First-principles data

formula & case & theory & remark & energy required for removal at the least strongly held site found, any ligands being taken from the surface [eV] \\
\hline
initially unpassivated copper (100) surface with oxygen adsorbed to an areal density of 15.8 atoms/nm² & removal of one surface atom as CuO(g), 1.01 nm^2 surface supercell & r2SCAN+rVV10 & not checked against measurements; a rebuilt layer, which a real surface needn't reach; an upper bound; r2SCAN+rVV10's magnetism here may be an artefact & 5.31 \\
initially unpassivated molybdenum (100) surface with nitrogen adsorbed to an areal density of 10.1 atoms/nm² & removal of one surface atom as Mo(g), 0.79 nm^2 surface supercell & r2SCAN+rVV10 & not checked against measurements; a rebuilt layer, which a real surface needn't reach; an upper bound; r2SCAN+rVV10's magnetism here may be an artefact & 6.80 \\
initially bare bixbyite In2O3(111), after adsorbing 20.3 H per nm² & removal of one surface atom as H2O(g), 1.78 nm² cell & HSE06//r2SCAN+rVV10 & not checked against measurements; a rebuilt layer, which a real surface needn't reach; an upper bound; electrons probably enter the slab's conduction band, so it's sensitive to the cell and method & 0.53 \\
originally adsorbate-free diamond(100) with rows of non-buckled dimers in 2×1 order, with 15.8 F nm⁻² added by adsorption & removal of one surface atom as CF2(g), 1.01 nm^2 surface supercell & rev-vdW-DF2//r2SCAN+rVV10 & not checked against measurements; an upper bound; r2SCAN+rVV10's magnetism here may be an artefact & 7.35 \\
O-substituted monolayer MoS$_2$ (0.7 S replaced per nm², 2 O per replaced S) & removal of one surface atom as SO2(g), 1.40 nm^2 surface supercell & HSE06//r2SCAN+rVV10 & not checked against measurements; an upper bound & 4.54 \\
H-terminated Si(111) (one H per top Si atom) with 7.8 H per nm² replaced by Br & removal of one surface atom as SiBr4(g), 1.15 nm^2 surface supercell & rev-vdW-DF2//r2SCAN+rVV10 & not checked against measurements; an upper bound; its electronic state is in doubt & 6.15 \\
initially bare Al(100), after adsorbing 9.4 Cl per nm² & removal of one surface atom as AlCl2(g), 1.27 nm² cell & r2SCAN+rVV10 & not checked against measurements; a rebuilt layer, which a real surface needn't reach; an upper bound & 2.39 \\
AlN(10-10), with one OH on each top Al and one H on each top N, after replacing 6.5 OH per nm² by F & removal of one surface atom as AlF3(g), 0.93 nm² cell & RPBE//r2SCAN+rVV10 & not checked against measurements; an upper bound; the starting surface has a lower form & 6.21 \\
germanium (100) surface, initially bare with p(2×2) buckled dimers, with 6.3 × 10¹⁴ O atoms/cm² adsorbed & removal of one surface atom as GeO(g), 1.28 nm^2 surface supercell & rev-vdW-DF2//r2SCAN+rVV10 & not checked against measurements; a rebuilt layer, which a real surface needn't reach; an upper bound & 2.53 \\
rearranged form of bare C54-TiSi2(001), after adsorbing 7.7 H per nm² & removal of one surface atom as SiH4(g), 1.57 nm² cell & RPBE//r2SCAN+rVV10 & not checked against measurements; a rebuilt layer, which a real surface needn't reach; an upper bound & 0.88 \\
initially unpassivated iridium (111) surface with nitrogen adsorbed to an areal density of 7.9 atoms/nm² & removal of one surface atom as Ir(g), 0.76 nm^2 surface supercell & r2SCAN+rVV10 & not checked against measurements; an upper bound & 8.52 \\
originally bare rutile-type TiO$_2$(110) slab with 1.7 O nm⁻² removed and 2 Br added in place of each & removal of one surface atom as TiBr4(g), 1.15 nm^2 surface supercell & rev-vdW-DF2//r2SCAN+rVV10 & not checked against measurements; a rebuilt layer, which a real surface needn't reach; an upper bound; sensitive to the slab's thickness & 3.33 \\
hydroxylated MgO(111) surface (13.1 bridging OH per nm²) after substitution of 3.3 OH per nm² with Cl & removal of one surface atom as MgCl2(g), 0.92 nm^2 surface supercell & rev-vdW-DF2//r2SCAN+rVV10 & not checked against measurements; an upper bound & 5.16 \\
initially clean amorphous Al$_2$O$_3$ with 5.4 O atoms per nm² each replaced by 2 Cl & removal of one surface atom as AlCl3(g), 1.11 nm^2 surface supercell & rev-vdW-DF2//r2SCAN+rVV10 & not checked against measurements; a rebuilt layer, which a real surface needn't reach; an upper bound; one patch of a glass that a learned potential made & 1.26 \\
initially bare RuAl(110), after adsorbing 4.0 H per nm² & removal of one surface atom as Ru(g), 1.00 nm² cell & r2SCAN+rVV10 & not checked against measurements; an upper bound; r2SCAN+rVV10's magnetism here may be an artefact & 7.42 \\
initially unpassivated platinum (110) surface with chlorine adsorbed to an areal density of 4.6 atoms/nm² & removal of one surface atom as Pt(g), 0.87 nm^2 surface supercell & r2SCAN+rVV10 & not checked against measurements; an upper bound; its electronic state is in doubt & 6.38 \\